We ran SevenNet-0 (machine-learned potential) on the Pd-Zn compound Pd8Zn3 (C2/m, monoclinic) and found that its G_Hill is 24.52 GPa, its Hill Young's modulus EH is 69.91 GPa, its Hill-averaged Poisson ratio is 0.425, its longitudinal sound speed in the polycrystalline material is 4.245 km/s, its transverse elastic wave velocity in the polycrystal is 1.529 km/s and its elastic Debye temperature θD is 209.3 K.
When the Sc-Zr-In compound ScZr4In (Cmmm, orthorhombic) is calculated with PET-MAD-S 1.6 (machine-learned potential), the G_Hill is 30.70 GPa, the Hill Young's modulus EH is 80.84 GPa, the Hill-averaged Poisson ratio is 0.317, the longitudinal sound speed in the polycrystalline material is 4.261 km/s, the transverse elastic wave velocity in the polycrystal is 2.207 km/s and the elastic Debye temperature θD is 258.5 K.
We ran EAM (force field) on the Ta-W-Mo compound Ta2W4Mo (R-3m, rhombohedral) and found that its G_Hill is 120.9 GPa, its Hill Young's modulus EH is 313.9 GPa, its elastic stiffness coefficient c11 is 429.3 GPa, its elastic stiffness coefficient c12 is 181.3 GPa, its elastic stiffness coefficient c13 is 172.6 GPa and its elastic stiffness coefficient c33 is 426.0 GPa.
We ran PET-MAD-S 1.6 (machine-learned potential) on the Pt-Ga-Pb compound Pt10GaPb (Pmmm, orthorhombic) and found that its G_Hill is 43.81 GPa, its Hill Young's modulus EH is 122.1 GPa, its Hill-averaged Poisson ratio is 0.394, its longitudinal sound speed in the polycrystalline material is 3.589 km/s, its transverse elastic wave velocity in the polycrystal is 1.502 km/s and its elastic Debye temperature θD is 201.3 K.
When Nb2As2P (Cm, monoclinic) is calculated with PET-OMat-S (machine-learned potential), the G_Hill is 69.88 GPa, the Hill Young's modulus EH is 176.2 GPa, the Hill-averaged Poisson ratio is 0.261, the longitudinal sound speed in the polycrystalline material is 5.718 km/s, the transverse elastic wave velocity in the polycrystal is 3.252 km/s and the elastic Debye temperature θD is 407.4 K.
We ran GFN1-xTB (tight binding) on the Hg-Cu compound HgCu7 (Fm-3m, cubic) and found that its G_Hill is 10.70 GPa, its Hill Young's modulus EH is 30.26 GPa, its elastic stiffness coefficient c11 is 65.72 GPa, its elastic stiffness coefficient c12 is 55.13 GPa, its elastic stiffness coefficient c44 is 17.08 GPa and its Hill-averaged Poisson ratio is 0.414.
We ran DFT (PBEsol) on Sb2AlP2As (I4/mmm) and found that its G_Hill is 52.83 GPa, its Hill Young's modulus EH is 131.7 GPa, its elastic stiffness coefficient c11 is 155.6 GPa, its elastic stiffness coefficient c12 is 90.41 GPa, its elastic stiffness coefficient c13 is 16.85 GPa and its elastic stiffness coefficient c33 is 218.4 GPa.
We ran DFT (r2SCAN) on Ti2CdBr4 (C2/m) and found that its G_Hill is 8.73 GPa, its Hill Young's modulus EH is 21.93 GPa, its Hill-averaged Poisson ratio is 0.257, its longitudinal sound speed in the polycrystalline material is 2.490 km/s, its transverse elastic wave velocity in the polycrystal is 1.425 km/s and its elastic Debye temperature θD is 153.2 K.
We ran SevenNet-0 (machine-learned potential) on the lanthanum indium oxide La4In5O13 (Pbam, orthorhombic) and found that its G_Hill is 44.82 GPa, its Hill Young's modulus EH is 120.4 GPa, its Hill-averaged Poisson ratio is 0.343, its longitudinal sound speed in the polycrystalline material is 5.200 km/s, its transverse elastic wave velocity in the polycrystal is 2.542 km/s and its elastic Debye temperature θD is 348.2 K.
We ran SevenNet-l3i5 (machine-learned potential) on the magnesium niobium oxide Mg4Nb2O9 (P63/m, hexagonal) and found that its G_Hill is 57.90 GPa, its Hill Young's modulus EH is 149.4 GPa, its elastic stiffness coefficient c11 is 250.2 GPa, its elastic stiffness coefficient c12 is 114.5 GPa, its elastic stiffness coefficient c13 is 56.93 GPa and its elastic stiffness coefficient c33 is 158.2 GPa.
We ran PET-OMat-S (machine-learned potential) on the Zr-Ir-Co compound Zr4Ir2Co (R-3m, rhombohedral) and found that its G_Hill is 34.81 GPa, its Hill Young's modulus EH is 97.03 GPa, its elastic stiffness coefficient c11 is 198.5 GPa, its elastic stiffness coefficient c12 is 132.1 GPa, its elastic stiffness coefficient c13 is 130.5 GPa and its elastic stiffness coefficient c33 is 186.8 GPa.
When In3Ga2As3Sb2 (I-4m2) is calculated with PET-MAD-S 1.6 (machine-learned potential), the G_Hill is 27.10 GPa, the Hill Young's modulus EH is 69.33 GPa, the elastic stiffness coefficient c11 is 92.64 GPa, the elastic stiffness coefficient c12 is 22.97 GPa, the elastic stiffness coefficient c13 is 40.52 GPa and the elastic stiffness coefficient c33 is 77.76 GPa.